{"compound": "V2Ag2C", "space_group": "R-3m", "method": "r²SCAN", "enthalpy of formation [eV per atom]": -0.22}
{"compound": "tetragonal BaAl₂GaSi", "space_group": "#107", "method": "MS2", "remark": "doubtful: it includes the strain energy of another functional's geometry", "enthalpy of formation [eV per atom]": -0.30}
{"compound": "monoclinic VAl", "space_group": "#11", "method": "MS-B86bl", "enthalpy of formation [eV per atom]": -0.26}
{"compound": "rhombohedral LaCu", "space_group": "#166", "method": "SevenNet-l3i5 (machine-learned potential)", "enthalpy of formation [eV per atom]": -0.22}